First-principles data

We ran r2SCAN+rVV10 on a t-ZrO$_2$ (101) slab in vacuum (P42/nmc, 6 cation layers) (indexed on a 3.6 × 3.6 × 5.2 Å cell, bare, doped with 1 Nb for Zr and 1 N for O per 45 Å² cell, dopants in the middle layers) (remark: not checked against measurements) and found that its closest Nb···N contact distance is 1.87 Å and its change in bond vectors far from the dopant atoms (mean) is 0.05 Å.